First-principles data

Within HSE06 ΔSCF on r²SCAN+rVV10 geometries, a surface Si atom (bonded to 4 Si; 1.8 Å below the surface's top heavy atom; one of 9 alike) of bare Si(111), with adatoms and rest atoms (2×2) (remark: the real surface's full reconstruction is left out) is found to have a Si 2p3/2 core ionization energy (vacuum-level reference, calibrated using one measured peak) of 104.19 eV and a silicon 2p3/2 core-electron binding energy shift (ΔCEBE) from the same level in the substrate of 0.09 eV.